Computed values

Calculations on Ag1 O8 P3 in C2/m with r²SCAN+D3(BJ)-ATM (remark: doubtful: it relaxed to a cell whose proportions differ from the given one's by over 8%) yield a V/N of 11 Å³ per atom.